First-principles data

Formula, System, Method, Remark, Result
bare monoclinic ZrO2(-111), "C atom (in C3H8N; bonded to 3 H and N) of the adsorbed product of the step Hf(NEtMe)4 → Hf(NEtMe)3* + NEtMe*, coverage 0.75 per nm²", HSE06 ΔSCF on r2SCAN+rVV10 geometries, not checked against measurements; the product may have lower forms, "core-level C 1s binding-energy shift (relative to C bonded to 3 H and N in gaseous Hf(NEtMe)4, a mean over 4 such atoms) -0.77 eV"
bare buckled-dimer Si(100)-p(2×2) surface, "band of the symmetric Hf-Cl stretch of Cl bonded to Hf (one mode per cell) at the reacting site after the step HfCl3* → HfCl2* + Cl* (earlier: HfCl4 dissociates at its bond to Cl), cell area 1.2 nm²", DFT (PBEsol), the product may have lower forms, harmonic wavenumber 382 cm-1